Simulation summary

When tetragonal RbAg2Se2 (space group I4/mmm) (slab: large) is calculated with r²SCAN, the HCOO adsorption energy using the regularized-restored SCAN (r²SCAN) functional is -0.87 eV.